DFT results

r²SCAN predicts that the Cl-Re pair (Cl(Se)–Re(W)) in 2H-tungsten diselenide in P63/mmc (remark: the donor level of Re_W is probably too deep) has a binding energy (positive if they attract) (Cl_Se(+1) + Re_W(+1) → Cl_Se–Re_W(+2)) of -0.64 eV and a binding energy (positive if they attract) (Cl_Se(+1) + Re_W(0) → Cl_Se–Re_W(+1)) of 0.19 eV. r²SCAN predicts that the Ga-N pair (Ga(Al)–N(O)) in θ-aluminum oxide has a metastable transition level above valence band (+3/+2) of -0.47 eV.